Simulation summary

m-ZrO2(010) with TiN(001) top and bottom electrodes, Cl on O's site (2.3 Å into the monoclinic ZrO2(010) from the electrode's outer plane; nearest its centre are Cl at 0.0 Å, Zr at 2.5 Å and Ti at 2.5 Å) in a stack | PBEsol on r2SCAN geometries (remark: atoms' shifts narrowly missed their lab check; one small model of the interface; the stack has a lower, rebuilt form; includes a wider rearrangement of the stack; the stack's own moments are left out) | initial-state Zr 3d XPS shift produced by the defect at a single atomic site 2.5 Å from its center: 0.23 eV | initial-state Ti 2p XPS shift produced by the defect at a single atomic site 2.5 Å from its center: -0.19 eV | initial-state Zr 3d XPS shift produced by the defect at a single atomic site 2.6 Å from its center: 0.65 eV | initial-state O 1s XPS shift produced by the defect at a single atomic site 2.8 Å from its center: 0.46 eV | defect-induced chemical shift of the oxygen 1s binding energy (initial state, one atom, lower-valued of 2 environments at 2.9 Å from the defect centre): 0.07 eV | defect-induced O 1s core-level binding energy shift (initial-state approximation, single atom at 2.9 Å from the defect centre, higher-valued of 2 groups there): 0.22 eV
non-crystalline ZrO2 layer over a non-crystalline SiO2 underlayer, interstitial H (charge +1; 4.6 Å into the amorphous ZrO2 from the interface; nearest its centre are H at 0.0 Å, O at 1.0 Å and O at 2.2 Å) in a stack | PBEsol on HSE06 geometries (remark: atoms' shifts narrowly missed their lab check; one small model of the interface) | defect-induced Zr 3d core-level binding energy shift (initial-state approximation, single atom at 2.8 Å from the defect centre, higher-valued of 2 groups there): 0.36 eV | initial-state O 1s XPS shift produced by the defect at a single atomic site 2.8 Å from its center: 0.16 eV | initial-state contribution to the defect-induced O 1s binding-energy shift ΔEB, averaged over 2 atoms at a distance of 3.1 Å from the defect center: 0.12 eV | initial-state contribution to the defect-induced Zr 3d binding-energy shift ΔEB, averaged over 2 atoms at a distance of 3.1 Å from the defect center: 0.15 eV | initial-state O 1s XPS shift produced by the defect at a single atomic site 3.3 Å from its center: 0.12 eV | initial-state O 1s XPS shift produced by the defect at a single atomic site 3.4 Å from its center: 0.04 eV